Compound	Theory	Result
substitutional S on Si site 1 of plane 2, with 4 Si nearest neighbors, in sample 14 of an amorphous Ti0.50Si0.50 contact to Si	r2SCAN (our DFT code, unrelaxed, k points: 4)	segregation energy from the bulk -1.50 eV; shift of the electron barrier -0.260 eV
amorphous Ni0.50Ge0.50 contact on Ge (sample 3) with Se in place of the Ge atom at site 2 in the film (adjacent to 2 Ni and 3 Ge)	HSE06 with spin–orbit coupling	segregation energy from the bulk -1.91 eV; shift of the electron barrier -0.159 eV
antimony incorporated interstitially in an amorphous Zr0.50Si0.50 film contacting Si (site 2 of sample 2, with 4 zirconium and 5 silicon neighbors)	r2SCAN (VASP, relaxed, k points: 4, spin orbit: False)	segregation energy from the bulk -0.44 eV; shift of the electron barrier 0.003 eV; volume added by the dopant 11.9 Å³
B for Si in plane 1 (site 3, with 4 Ti and 2 Si as neighbours) at a contact of amorphous Ti0.50Si0.50 on Si, sample 14	r2SCAN (our DFT code, unrelaxed, k points: 2)	segregation energy from the bulk -0.17 eV; shift of the electron barrier 0.05 eV
substitutional As on Si site 1 of plane 5, with 4 Si nearest neighbors, in sample 11 of an amorphous Ti0.50Si0.50 contact to Si	HSE06 (VASP, unrelaxed, k points: 2)	segregation energy from the bulk -0.24 eV; shift of the electron barrier -0.747 eV
substitutional B on Si site 2 of plane 3, with 4 Si nearest neighbors, in sample 3 of an amorphous Ni0.50Si0.50 contact to Si	HSE06 with spin–orbit coupling	segregation energy from the bulk -0.3 eV; shift of the electron barrier 0.524 eV
wide sample 5 of the contact of amorphous Ti0.50Si0.50 on silicon with Si replaced by P at plane 4, site 7 (4 Si neighbours)	HSE06 (our DFT code, unrelaxed)	segregation energy from the bulk -0.45 eV; shift of the electron barrier -0.576 eV
substitutional Sb on Si site 4 of plane 3, with 4 Si nearest neighbors, in sample 2 of an amorphous Mo0.33Si0.67 contact to Si	r2SCAN (our DFT code, on VASP's structure, spin orbit: False)	segregation energy from the bulk -0.77 eV; shift of the electron barrier -0.486 eV